| Crystal | Case | Theory | Remark | Result |
|---|---|---|---|---|
| β-trisilicon tetranitride | N vacancy, N Wyckoff site 6h, +1 charge state, defect density 1 × 10²⁰ cm⁻³, phonon-carrier scattering neglected, orientational average | r2SCAN + T-matrix and Boltzmann transport | this method missed its lab check on dopants that give free carriers; the defect's scattering is probably a little low; this method makes the pure crystal's conductivity far too high; a lower structure may have been missed; this charge state may not be the stable one | lattice thermal conductivity at 200 K 125 W/(m K); lattice thermal conductivity at 400 K 69.5 W/(m K); lattice thermal conductivity at 600 K 49.7 W/(m K) |
| amorphous-phase InGaZnO$_4$ | In atom (with a share of the trapped electrons; neighbours O at 2.10, 2.16, 2.25 and 2.26 Å; nearest metal Ga at 2.63 Å; 1.86 Å from the defect) at an O vacancy (charge 0; the missing O was bonded to 2 In and 1 Ga; nearest metals Ga at 1.7 Å, In at 1.9 Å, In at 2.7 Å, In at 3.5 Å and In at 3.6 Å) | r2SCAN | not checked against measurements; a learned potential made the glass; with the core hole its sign may differ | initial-state In 1s binding-energy shift (relative to its element's mean in the defect-free film) -0.09 eV; initial-state In 1s binding-energy shift (relative to the same atom without the defect) 0.14 eV |